First-principles data

Formula, Symmetry, Functional, "Absorption cross section per particle volume (C_abs/V) for a small sphere immersed in water, 400 to 700 nm [μm²/μm³]", "Absorption cross section per particle volume (C_abs/V) for a small sphere immersed in water, 700 to 1350 nm [μm²/μm³]"
La3Rh7Pt2, R-3m, r²SCAN, 12, 3.4